The (11-20) surface of Tl2TiF6 in P-3m1 (11.8 Å film) was studied in PBEsol+U, where its surface energy equals 0.3 J/m2.
Within DFT (PBEsol), MoSi4C5 in R3m is found to have a formation energy of 0.0 eV/atom.
AlNO<sub>4</sub> in No. 82 was studied in DFT (PBE), where its formation energy equals -1.0 eV/atom.
Within DFT (LDA), a neutral oxygen vacancy (V<sub>O</sub>) (3-fold site) in Nb<sub>2</sub>CuKO<sub>6</sub> in No. 155 (40-atom cell) is found to have a net spin moment of the cell of 0.000 μB and a largest spin moment on one atom of 0.000 μB.